1. stannite CuZn₂InSe₄, negative charge carriers (e⁻): HSE06 + spin-orbit coupling S at carrier concentration 1e+18 cm⁻³ and T = 600 K -316 uV/K, S at carrier concentration 1e+19 cm⁻³ and T = 600 K -140 uV/K, S at carrier concentration 1e+20 cm⁻³ and T = 600 K -43 uV/K
2. orthorhombic SrZnO₂ (Pna2₁), negative charge carriers (e⁻): HSE06 + spin-orbit coupling S at carrier concentration 1e+18 cm⁻³ and T = 600 K -454 uV/K, S at carrier concentration 1e+19 cm⁻³ and T = 600 K -260 uV/K, S at carrier concentration 1e+20 cm⁻³ and T = 600 K -97 uV/K
3. monoclinic Ca₂Hf₃O₈ (C2/m), negative charge carriers (e⁻): r²SCAN + spin-orbit coupling S at carrier concentration 1e+18 cm⁻³ and T = 600 K -612 uV/K, S at carrier concentration 1e+19 cm⁻³ and T = 600 K -414 uV/K, S at carrier concentration 1e+20 cm⁻³ and T = 600 K -226 uV/K, S at carrier concentration 1e+21 cm⁻³ and T = 600 K -99 uV/K
4. rhombohedral TeSe₂ (R3̄m), positive charge carriers (holes): r²SCAN + spin-orbit coupling (remark: The undoped crystal's own electrons and holes change the coefficient by 10 μV/K or more up to 10¹⁹ per cm³ at 300 K, up to 10²⁰ at 600 K and up to 10²⁰ at 900 K, and the second set's often at heavier doping and lower temperature too. Those values, of which some even have their sign reversed, hang on the gap, and on giving electrons and holes the same relaxation time. r2SCAN usually makes a gap too narrow. HSE06 gives these bands a gap of 0.25 eV) S at carrier concentration 1e+18 cm⁻³ and T = 600 K -1 uV/K, S at carrier concentration 1e+19 cm⁻³ and T = 600 K 141 uV/K, S at carrier concentration 1e+20 cm⁻³ and T = 600 K 340 uV/K, S at carrier concentration 1e+21 cm⁻³ and T = 600 K 173 uV/K